Formula & Symmetry & System & Functional & Result \\
\hline
SrPt2As2 & Pbcn & temperature: 600, bands: hse06, carriers: electrons, doping: 19 & strained cells' stresses (r2SCAN) & longitudinal modulus, as AMSET was given it 137 GPa \\
monoclinic lutetium molybdenum oxide (Lu$_{2}$MoO$_{6}$) & C2/c & - & r2SCAN+U & shear modulus 58 GPa; Young's modulus 152 GPa \\
orthorhombic CuSbTeSe & Pnma & temperature: 600, bands: hse06, carriers: electrons, doping: 19 & AMSET without the carriers' screening of phonons (r2SCAN's bands fitted to HSE06's, with spin-orbit coupling) & mobility of electrons at 600 K by AMSET 44 cm²/(V s); mobility of electrons at 600 K by AMSET along the second-best axis 36 cm²/(V s); share of polar phonons in the pure crystal's scattering of electrons at 600 K 93 %; rate at which polar phonons scatter electrons in the pure crystal at 600 K 75.5 per ps; mobility with 10¹⁹ electrons per cm³ at 600 K by AMSET 40 cm²/(V s); conductivity with 10¹⁹ electrons per cm³ at 600 K by AMSET 64 S/cm \\
trigonal lithium scandium silver boride (Li$_{2}$ScAg$_{11}$B$_{4}$) & P$\bar{3}$m1 & - & PBEsol & shear modulus 40 GPa; Young's modulus 105 GPa \\
orthorhombic ordered GaSb$_{0.5}$As$_{0.5}$ & Pmn2$_{1}$ & (120) facet & r2SCAN & surface energy 0.48 J/m2 \\
cubic zinc beryllium selenide (ZnBe$_{3}$Se$_{4}$) & P$\bar{4}$3m & temperature: 300 & Boltzmann equation in PET-MAD, on a structure that the potential relaxed and DFT didn't & mean lattice thermal conductivity at 300 K by the Boltzmann equation in a learned potential 31.29 W/(m K); lattice thermal conductivity in its best direction at 300 K by the Boltzmann equation in a learned potential 31.29 W/(m K); lattice thermal conductivity in its worst direction at 300 K by the Boltzmann equation in a learned potential 31.29 W/(m K); ratio of the best direction's lattice thermal conductivity to the worst's at 300 K by the Boltzmann equation in a learned potential 1.00; mean lattice thermal conductivity with one isotope of each element at 300 K by the Boltzmann equation in a learned potential 36.02 W/(m K); mean width of the phonons, as a share of their frequency, at 300 K by the Boltzmann equation in a learned potential 0.47 % \\
trigonal PbGe$_{2}$O$_{6}$ & P321 & - & r2SCAN & bulk modulus 202 GPa \\
WFe7Al12Si10 & R3 & - & r2SCAN & largest atomic moment 1.26 μB; magnetisation 0.17 T; size of the spin polarisation at Fermi level 100 %; lead of parallel spins over the best other order 8 meV per magnetic atom \\
rhombohedral cadmium indium titanium oxide (CdIn$_{2}$TiO$_{6}$) & R3 & (01$\bar{1}$5) facet & r2SCAN & surface energy 1.27 J/m2 \\
orthorhombic intermetallic CuAl$_{3}$ & Cmcm & - & r2SCAN, from the optical spectrum & plasma energy of the free electrons 6.50 eV \\
orthorhombic strontium lutetium oxide (SrLu$_{2}$O$_{4}$) & Cmcm & - & an optimally tuned hybrid with spin-orbit coupling & theoretical band gap 5.63 eV \\
cubic Pt$_{4}$Rh$_{4}$Si$_{3}$B & P$\bar{4}$3m & element: B & a learned potential, harmonic, on a structure that the potential relaxed and DFT didn't & lowest optical phonon at Γ (negative if imaginary) by a learned potential 59 cm⁻¹; highest phonon at Γ without the LO shift by a learned potential 419 cm⁻¹; lowest phonon among the waves that double the cell (negative if imaginary) by a learned potential 39 cm⁻¹; most imaginary phonon (negative, or 0 if there is none) by a learned potential 0 cm⁻¹; top of the phonon spectrum by a learned potential 419 cm⁻¹; mean phonon frequency by a learned potential 221 cm⁻¹ \\